Computed values

Within DFT-r2SCAN, a neutral germanium vacancy defect (site 3 of 4) in monoclinic Sn<sub>3</sub>Ge<sub>4</sub>Si<sub>5</sub> [Cm, monoclinic] (24-site supercell) is found to have an average nearest-neighbor outward relaxation at the defect site of -0.621 Å and a maximum change in position of a host atom of 2.375 Å.
A neutral Y interstitial in YPd3Au4 [C2/m] (32-atom cell) was studied in rMS-RPBEl (remark: doubtful: a label or description may not fit the structure that was computed), where its electronic density of states near the Fermi level (within about 0.4 eV) equals 0.406 states/eV per atom.
A thin (001)-oriented layer of intermetallic Ti<sub>2</sub>Rh<sub>3</sub> (≈8 Å thick, Rh → Ir substitution at the outermost Rh sites) was studied in DFT (LDA), where its electronic density of states near the Fermi level (within about 0.2 eV) equals 0.906 states/eV per atom.
trigonal TiSi<sub>2</sub>C<sub>3</sub>(11-20) surface [P3m1, trigonal] (7.8 Å thick layer) was studied in vdW-DF3-opt1, where its IP equals 4.76 eV.
Within WC, Li2CdGe [Fm-3m] is found to have an electronic density of states near the Fermi level (within about 0.4 eV) of 0.277 states/eV per atom.
Within BEEF-vdW, a neutral Cd vacancy in MgCdZn2O4 [Cmmm] (32-atom cell, from the pure elements) (remark: doubtful: it includes the strain energy of another functional's geometry) is found to have a defect formation energy of 3.15 eV.
A thin (001)-oriented layer of intermetallic Nb<sub>2</sub>Cu (≈9 Å thick, Nb → Cr substitution at the outermost Nb sites) was studied in PBEsol+SOC, where its electronic density of states near the Fermi level (within about 0.2 eV) equals 0.983 states/eV per atom, its maximum spin magnetic moment on a single atom equals 2.124 μB and its maximum absolute local orbital moment equals 0.021 μB.
Within r²SCAN+SOC, layered perovskite strontium orthotitanate(100) surface (7.7 Å thick layer) is found to have a surface energy σ of 1.11 J m⁻².
A two-dimensional structure of rhombohedral zirconium disulfide [R-3m, rhombohedral] (N = 4 layers) was studied in vdW-DF3-opt1, where its electron effective mass m* equals 0.43 m_e.
Within DFT-HSE06, a neutral titanium interstitial in tetragonal intermetallic MgZr<sub>2</sub>Ti [P4/mmm, tetragonal] (36-site supercell) is found to have an electronic density of states near the Fermi level (within about 0.4 eV) of 0.619 states/eV per atom.
Within DFT-r2SCAN, Ca(Na) in cubic Fr2NaRhF6 (francium sodium rhodium fluoride) [No. 225] (1-in-4 replacement) is found to have a cell parameter a of 8.864 Å, an average nearest-neighbor distance at the 6-coordinate dopant site of 2.296 Å and a volumetric strain based on volume per atom of 0.021 %.
Within AM05, Ba3Sr3Sn2PbGe3 [C2] (remark: doubtful: it includes the strain energy of another functional's geometry) is found to have an energy relative to the composition-weighted average of BaSrSnGe and BaSrPbGe in their Amm2 forms of 0.227 meV per atom.
orthorhombic lead(II) oxide was studied in rMS-RPBEl, where its calculated maximum gap around the Fermi energy equals 2.000 eV and its calculated HOMO-LUMO energy gap ΔE<sub>HL</sub> equals 2.000 eV. Experiment gives it a band gap of 2.7 eV (β-PbO massicot, orthorhombic).
Within DFT-HSE06, orthorhombic intermetallic Ba<sub>5</sub>Ag<sub>3</sub> [Fmmm, orthorhombic] is found to have an electronic density of states near the Fermi level (within about 0.4 eV) of 0.792 states/eV per atom.
L12-ordered Fe<sub>3</sub>Pt was studied in HSE12 (remark: doubtful: the cells may be in different spin or electronic states, so their differences needn't come from the stated change), where its electronic density of states near the Fermi level (within about 0.4 eV) equals 0.551 states/eV per atom and its spin polarization ratio near the Fermi energy equals -71.59 %.
trigonal rubidium silver selenide (RbAg<sub>3</sub>Se<sub>2</sub>) [P-3m1, trigonal] was studied in DD-r²SCANH, where its calculated maximum gap around the Fermi energy equals 3.421 eV and its calculated HOMO-LUMO energy gap ΔE<sub>HL</sub> equals 3.421 eV.
cubic scandium ruthenium boride (Sc<sub>2</sub>Ru<sub>6</sub>B) [Fm-3m, cubic] was studied in PET-MAD-S 1.6 (machine-learned potential), where its atomic volume equals 14.2 Å³/atom.
Within DFT-r2SCAN, orthorhombic Cu<sub>2</sub>GaBS<sub>4</sub> [Ama2, orthorhombic] (remark: doubtful: the gap is so narrow that the bands may be inverted) is found to have an electron effective mass m* of 0.25 m_e.
Hf4ZrS5Se5 [Cm] was studied in rVV10 (remark: doubtful), where its electron effective mass m* equals 0.60 m_e.
monoclinic Ti<sub>2</sub>Nb<sub>2</sub>CN<sub>3</sub>(010) surface [C2/m, monoclinic] (7.6 Å thick layer) was studied in HSEsol, where its calculated band gap equals 0.00 eV.
The (11-20) surface of IrRhZn4Si2 [P-6m2] (6.0 Å film) was studied in DFT-r2SCAN, where its calculated band gap equals 0.00 eV.
hexagonal intermetallic ZrTiSn [P-62m, hexagonal] was studied in DFT-r2SCAN, where its atomic volume equals 20.9 Å³/atom.
Bismuth at the niobium position in monoclinic potassium niobate [Pm, monoclinic] (1-in-6 replacement) was studied in DFT-r2SCAN, where its calculated maximum gap around the Fermi energy equals 1.861 eV and its calculated HOMO-LUMO energy gap ΔE<sub>HL</sub> equals 1.861 eV.
Fe substituting for Ti in Ti2C [I41/amd] (1 in 16) was studied in optB88-vdW (remark: doubtful: it includes the strain energy of another functional's geometry), where its energy of substitution equals 1.77 eV.